Calculated properties

| formula | symmetry | system | method | remark | result |
|---|---|---|---|---|---|
| wurtzite AlN | P63mc | O on N's site next to Zr on Al's site, charge 0, spin 1, about Cs symmetry, nucleus: Al with 4 N at 1.87 to 1.91 Å, 2.9 Å from the atom with the most spin, mean of 2 alike | DFT-HSE06 | the ground state is unsure | aluminum-27 nuclear quadrupole coupling eQV_zz/h -2.48 MHz; EFG asymmetry parameter η 0.05; local spin population from Voronoi analysis 0.049 electrons; Ns↑ − Ns↓ in the atom's PAW sphere 0.001 electrons; spin-up minus spin-down p occupation in the atom's PAW sphere 0.001 electrons; integrated d spin density inside the atomic PAW sphere 0.009 electrons |
| alpha-Al2O3 | R-3c | Ca on Al's site, charge 0, spin 1/2, about C1 symmetry, nucleus: Al with 6 O at 1.85 to 1.97 Å, 2.85 Å from the atom with the most spin | DD-PBE0 on HSE06 geometries | - | aluminum-27 nuclear quadrupole coupling eQV_zz/h 1.15 MHz; local spin population from Voronoi analysis -0.004 electrons |